Calculated properties

formula, symmetry, functional, theoretical smallest direct gap [eV]
As4Ga7P3, "R3m, #160", TASK, 1.774